Formula  Symmetry  Functional  Remark  Formation energy [eV atom⁻¹]
Ru₆GeAs  R3̄m, #166  PBE  doubtful: it includes the strain energy of another functional's geometry  0.2
BaIn₂Si₂  P4mm, #99  TPSS  doubtful: it includes the strain energy of another functional's geometry  0.0
Li₃Ni₂VO₆  C2/m, #12  PBE+U  -  -1.9
KMnFeF6  C2/c  PBE+U  -  -2.9